Relaxed structures from a DFT study of interstitial O near the interface of amorphous HfO2 on amorphous SiO2

They can include metastable forms and reference structures, such as a clean host or a free molecule. Learned potentials proposed many of the starting structures, and made any amorphous part.

A periodic cell (Hf80O301Si70, charge -2), relaxed in HSE06:
451
Lattice="11 11 0 -11 11 0 0 0 24.3671" pbc="T T T"
O -4.017 14.645 0.108
O 7.005 14.638 0.05
Hf -2.98 18.353 0.068
Hf -3.031 7.339 0.163
Hf 3.379 10.778 0.234
Si -3.042 13.338 0.178
Si 8.015 13.368 0.183
Hf -7.838 10.715 0.269
O 0.736 19.591 0.389
O 1.093 3.245 0.538
O 1.199 14.282 0.561
O 0.896 8.794 0.725
Hf -6.726 7.592 0.876
Hf 4.343 7.571 0.906
O -4.005 12.204 0.912
O 7.092 12.24 0.957
O -1.694 2.825 1.089
Hf -0.437 4.669 1.131
O -1.722 13.78 1.056
Hf -0.438 15.637 1.076
O -4.825 7.99 1.236
O 6.253 8.078 1.199
Hf -0.254 21.186 1.153
O -9.553 11.257 1.318
O 1.737 11.307 1.34
O -2.058 8.665 1.437
O -2.292 16.798 1.376
O -1.985 19.704 1.36
O -2.331 5.795 1.497
Hf -3.75 10.06 1.502
Hf 7.284 10.089 1.464
Hf -0.115 10.529 1.497
O 3.588 9.336 1.848
O -7.699 9.239 1.882
O -7.115 11.831 1.883
O 4.066 11.941 1.863
O -2.016 11.125 2.002
O 9.163 11.163 1.99
Hf 2.322 13.167 2.049
Hf -8.78 13.174 2.083
O 0.575 5.983 2.249
O 0.614 16.859 2.263
O -6.759 14.294 2.414
O 3.397 6.746 2.473
O 4.184 14.406 2.535
O 3.438 17.682 2.466
Hf -5.355 12.886 2.679
Hf 5.699 12.977 2.72
O -5.237 10.745 2.913
O 5.886 10.836 2.931
O 0.111 12.3 2.899
O -3.655 13.962 2.933
O 0.202 20.047 2.894
O 7.445 14.008 3.02
O 0.315 1.846 3.111
Hf -1.702 1.904 3.115
O 0.151 9.196 3.057
Hf -1.789 12.882 3.109
Hf -3.177 15.935 3.067
O 1.939 3.901 3.171
O -1.139 4.154 3.238
Hf 1.603 7.698 3.198
O -1.232 15.121 3.172
Hf 1.636 18.596 3.223
Hf -3.065 4.979 3.273
O 7.591 9.197 3.284
Hf -1.691 8.321 3.439
O -3.49 9.163 3.356
O 1.458 14.427 3.38
Hf -1.657 19.275 3.423
Hf -7.355 10.448 3.509
Hf 3.751 10.499 3.492
O -5.096 16.46 3.507
Hf 3.825 4.969 3.555
O -4.985 5.497 3.67
Hf 4.044 16.116 3.7
O 2.572 12.068 3.903
O -8.458 12.066 3.959
O -2.725 17.641 4.158
Hf 0.443 5.04 4.267
Hf 0.348 15.962 4.284
O -2.645 6.696 4.358
O -0.078 7.136 4.398
O 2.756 8.838 4.415
O -2.852 11.603 4.378
O 8.247 11.595 4.366
O -0.102 18.082 4.42
O -8.28 8.745 4.476
O 2.187 6.079 4.633
O -5.636 12.658 4.638
O 5.375 12.722 4.635
O 2.18 16.954 4.564
Hf 6.698 10.141 4.842
Hf -4.382 10.143 4.871
Hf 1.121 12.973 4.988
Hf 1.092 1.897 5.108
O -1.014 13.335 5.137
O -6.375 10.176 5.217
O 4.703 10.217 5.206
O -1.019 2.297 5.256
O 3.926 3.929 5.308
O 3.865 14.884 5.312
O -3.412 15.414 5.33
O -1.731 20.02 5.332
O 6.156 8.222 5.383
O -1.696 9.105 5.353
O -3.306 4.462 5.484
O -4.867 8.195 5.481
Hf -4.471 17.255 5.483
O 4.504 6.337 5.589
O 4.489 17.291 5.562
O 1.308 3.846 5.68
Hf -4.432 6.25 5.747
O 0.291 11.178 5.703
O -10.718 11.141 5.797
O 1.255 14.877 5.788
O -0.758 5.311 6.001
O -0.859 16.266 5.976
Hf -6.893 8.373 6.143
Hf 4.141 8.402 6.127
Hf -1.796 11.323 6.081
Hf 9.181 11.393 6.147
Hf -1.123 7.306 6.225
Hf -6.527 13.235 6.346
Hf 4.439 13.213 6.347
Hf -1.159 18.266 6.256
Hf -2.01 14.633 6.496
Hf -1.848 3.657 6.617
Hf 2.787 5.199 6.562
O 2.42 12.663 6.623
Hf 2.731 16.146 6.565
O -3.697 10.647 6.706
O 7.292 10.715 6.69
O -8.531 12.663 6.676
O -3.006 17.726 6.972
O -2.896 6.81 7.083
O -2.621 12.831 7.133
O 0.468 19.03 7.124
O 0.491 8.059 7.152
Hf 0.855 10.096 7.247
O 8.371 12.891 7.212
O 2.805 9.747 7.319
O 3.166 7.042 7.45
O -8.255 9.718 7.4
O 3.152 18.014 7.419
Hf 0.78 21.055 7.394
O -6.102 11.581 7.538
O 4.898 11.594 7.545
O -5.06 13.904 7.599
O 5.9 13.923 7.582
O -1.163 10.356 7.792
O 9.759 10.371 7.836
O 3.453 3.727 7.934
O -5.93 8.751 7.897
O 5.095 8.765 7.886
O 3.425 14.702 7.931
O 0.068 3.098 8.005
O 1.287 5.508 8.015
O 0.034 14.032 8.025
O 1.253 16.52 7.99
O -5.11 5.805 8.058
Hf -4.217 11.989 8.234
O -5.212 16.782 8.194
Hf 6.754 12.049 8.272
O -2.188 15.288 8.398
O -2.138 4.288 8.526
Hf 1.836 13.262 8.536
Hf 1.879 2.28 8.557
O 0.951 11.444 8.723
Hf 1.696 7.403 8.813
O -10.138 11.538 8.775
Hf 1.713 18.414 8.78
Hf -3.221 17.052 8.913
Hf -3.158 6.068 8.977
Hf -6.952 10.353 8.961
Hf 4.038 10.357 8.952
O -1.197 17.552 9.134
Hf 5.133 15.035 9.234
Hf -0.187 15.646 9.178
Hf -0.12 4.649 9.291
O -1.15 6.523 9.267
Hf 4.92 7.392 9.346
Hf -5.868 15.043 9.258
Hf -6.059 7.394 9.36
O -7.639 12.284 9.537
O 3.363 12.297 9.521
O 0.471 19.984 9.499
O 3.194 8.52 9.642
O 0.458 8.937 9.621
O -4.888 10.451 9.578
O 6.102 10.491 9.602
O -2.554 12.117 9.634
O -7.78 8.486 9.677
O 8.453 12.203 9.697
O -4.032 7.636 9.804
O 6.961 7.646 9.779
Hf -0.862 10.833 9.76
Hf 10.068 10.928 9.809
O 3.837 16.799 9.892
O 3.788 5.838 9.988
O 6.01 13.257 10.034
O -5.007 13.216 10.056
O -4.107 4.673 10.2
O -4.07 15.623 10.179
O 1.431 3.537 10.324
O 1.38 14.584 10.274
O 1.095 6.248 10.501
O 1.082 17.301 10.454
O 9.085 9.33 10.63
Hf -3.008 13.899 10.586
O -1.881 9.298 10.704
Hf 7.996 13.971 10.651
O -1.183 14.787 10.842
Hf -0.58 18.723 10.819
O -1.104 3.689 10.94
Hf -0.55 7.674 10.923
Hf -3.905 9.381 10.999
Hf 7.072 9.382 11.005
O -6.959 14.668 11.028
O 3.997 14.656 10.993
O -0.161 12.047 11.093
O -0.169 0.915 11.288
O -5.844 8.364 11.305
O 5.133 8.369 11.278
O -7.058 10.61 11.293
O 3.892 10.601 11.276
Hf -6.736 12.692 11.423
Hf 4.148 12.685 11.427
Hf 2.606 16.089 11.434
Hf 2.669 5.102 11.538
O -2.038 6.618 11.832
O -2.01 17.698 11.783
Hf 0.214 13.747 11.93
Hf 0.366 2.634 11.984
O -3.667 10.91 12.15
Si -6.777 9.332 12.24
Si 4.204 9.329 12.224
O 7.385 10.921 12.182
O 2.355 12.929 12.376
O -8.532 12.978 12.417
O -3.047 13.398 12.435
O 7.838 13.467 12.499
O 0.373 18.976 12.488
O 0.412 7.715 12.617
O 7.28 8.221 12.914
O -5.499 12.599 12.921
O 5.434 12.572 12.891
O 1.134 15.421 12.941
O -3.701 8.193 12.95
O 2.947 8.72 13.026
O 3.542 16.933 12.962
O 1.007 4.391 13.07
O 3.582 5.886 13.078
O -8.039 8.747 13.056
Si -3.944 12.202 13.085
Si 6.993 12.197 13.086
Si -2.583 18.05 13.237
Si -2.601 6.999 13.273
O -5.737 9.735 13.45
O 5.268 9.779 13.391
O 1.635 10.793 13.718
Si 1.744 12.378 13.813
O 0.272 12.995 13.772
O 0.481 1.99 13.892
Si -8.977 12.541 13.961
O -1.255 15.276 14.011
O -3.266 16.845 14.001
Si 0.083 18.701 14.046
O -3.268 5.771 14.071
Si -4.775 8.647 14.144
Si 6.235 8.71 14.125
O -8.831 10.963 14.068
Si 0.062 7.516 14.171
O -1.522 18.81 14.203
O -1.545 7.724 14.261
Si 2.171 9.407 14.295
Si 4.355 17.05 14.343
O -5.57 7.279 14.368
Si -8.654 9.425 14.415
Si 0.281 15.687 14.373
O -1.331 4.122 14.519
Si 4.379 6.12 14.495
O 5.386 7.42 14.454
Si 0.278 4.519 14.574
O -3.479 11.809 14.566
O 7.375 11.931 14.637
O 5.044 15.599 14.6
O 0.541 17.261 14.578
O 0.403 6.105 14.828
O 0.93 8.62 14.941
Si -2.602 15.66 14.944
O -5.788 15.818 14.852
O 0.934 19.8 14.856
O 2.73 12.863 14.968
O -8 13.262 14.994
Si -2.638 4.8 15.221
O 7.197 9.393 15.22
O -3.71 14.562 15.249
O -3.877 9.307 15.305
O 3.194 9.671 15.484
O 3.398 6.526 15.735
O -7.634 9.28 15.653
Si 7.812 10.828 15.725
O 0.682 14.954 15.748
O 3.535 17.355 15.718
O -3.825 3.841 15.802
Si -3.329 10.797 15.779
O 0.82 3.858 15.944
O 9.401 10.996 16.042
Si 5.55 14.904 15.983
Si -5.128 15.122 16.247
O -1.888 16.316 16.246
O 4.876 13.454 16.261
O -1.816 10.876 16.363
O -5.79 13.566 16.42
O -2.11 5.698 16.458
Si 3.326 13.009 16.462
Si -7.316 13.112 16.478
O 0.241 12.516 16.825
O 0.481 1.371 16.882
O -7.529 11.555 16.908
Si 3.397 10.077 17.017
O -4.279 11.184 17.014
Si -7.589 9.983 17.111
Si 0.806 14.047 17.078
Si 1.064 2.873 17.206
O 4.496 4.708 17.247
Si 3.956 6.181 17.247
O 4.962 9.953 17.217
O 7.225 11.057 17.199
O 4.98 15.793 17.227
O -4.119 15.944 17.222
Si 4.289 17.27 17.16
O -5.401 7.215 17.32
O 3.1 11.634 17.253
O 2.418 14.043 17.306
Si 10.115 11.635 17.363
O 2.632 2.821 17.499
Si -1.014 11.723 17.501
O 5.111 7.269 17.652
Si -2.583 16.549 17.743
O -6.235 9.606 17.869
O 2.545 9.186 18.033
Si -2.038 5.778 18.062
O -8.704 9.274 18.05
O -1.727 1.796 18.157
Si -4.844 10.297 18.211
Si 6.16 10.353 18.167
O -3.283 17.947 18.247
O 2.786 6.537 18.332
O -1.904 12.848 18.256
O -1.041 17.305 18.339
O 3.231 17.716 18.283
O 0.072 14.526 18.44
O -0.725 6.599 18.518
O -3.901 9.021 18.548
O 10.363 10.492 18.479
O 0.315 3.362 18.569
Si -4.508 7.52 18.634
O -2.119 4.304 18.681
O -3.29 6.515 18.698
Si 6.306 7.438 18.719
O -0.581 10.689 18.683
O -2.441 15.345 18.876
Si -1.202 3.049 19.042
O 6.576 9.027 18.95
Si 2.464 18.963 19.013
Si 2.576 7.952 19.078
Si -1.402 14.183 19.064
O 5.904 11.429 19.339
O -5.032 11.224 19.498
O 1.042 18.453 19.452
Si -0.524 18.056 19.617
O 1.164 7.898 19.815
Si -0.328 7.344 19.893
O -5.324 7.262 19.999
Si 9.84 10.097 19.962
Si -1.126 10.258 20.148
O -1.212 19.5 20.067
O 5.856 6.855 20.185
O 3.681 8.303 20.226
O -1.232 8.65 20.216
O 8.388 10.761 20.248
O -7.654 8.398 20.331
O -2.59 10.842 20.474
Si 6.975 11.48 20.542
O -1.344 2.819 20.657
Si -4.026 11.526 20.701
O -1.383 13.866 20.686
O 7.182 13.044 20.83
O -3.887 13.113 20.838
O -0.606 17.108 20.974
O -0.491 6.272 21.108
Si 4.698 7.434 21.141
Si -6.455 7.61 21.082
O -0.143 21.794 21.052
O -0.116 10.849 21.275
Si -2.65 2.81 21.617
Si -2.699 13.865 21.626
O 3.887 17.265 21.692
O 3.819 6.236 21.783
O 6.303 10.814 21.838
O -3.207 4.28 21.989
O -4.716 10.953 22.036
O -3.248 15.321 22.059
O -5.701 8.501 22.236
O 5.393 8.382 22.299
O 0.989 18.473 22.44
O 0.936 1.796 22.549
Si -10.632 11.255 22.502
Si -0.384 17.536 22.505
O 1.007 12.86 22.61
O 5.18 15.209 22.64
Si -0.384 6.648 22.679
O 0.965 7.588 22.741
Si 0.433 11.332 22.698
O -5.864 15.186 22.718
O 2.529 4.048 22.804
O 2.581 15.109 22.763
Si 3.801 5.087 22.928
Si 6.134 9.681 22.934
O -9.321 10.236 22.881
Si 3.862 16.133 22.852
Si -4.977 9.727 23.014
O 1.747 10.302 23.039
O -2.504 13.038 23.037
Si -4.33 4.588 23.125
O 8.568 13.042 23.05
O -1.621 18.393 23.058
O -1.654 7.476 23.161
Si -4.377 15.594 23.19
Si 1.559 19.606 23.393
Si 1.863 2.746 23.508
Si 1.967 13.813 23.515
O -4.243 6.112 23.559
O -0.229 16.338 23.618
O -4.312 17.119 23.643
O -0.276 5.378 23.687
Si 1.596 8.716 23.66
O 7.505 9.337 23.738
O 10.362 10.923 23.692
O -7.88 8.567 23.815
O -3.617 9.322 23.814
O 3.199 8.607 23.889
O -0.511 11.067 23.95
O 3.109 12.843 24.141
O 5.297 10.34 24.175
O -8.029 12.758 24.165
O 3.865 5.861 24.34
O -5.892 10.249 24.258
O 3.922 16.901 24.266
